DFT results

With PBE+D3(BJ), we obtain for a S-for-Cl substitution in rhombohedral lithium chloride in R-3m, no. 166 (biaxial ε_∥ = +1% on (111), 3.7% S) a net spin magnetic moment per cell of 1 μ_B and a largest local magnetic moment (spin contribution) of 0.463 μ_B. With DFT-LDA, we obtain for an Ag-for-Pb substitution in cubic lead fluoride in Fm-3m, no. 225 (1 in every 8 substituted) a net spin magnetic moment per cell of 0.910 μ_B and a largest local magnetic moment (spin contribution) of 0.227 μ_B.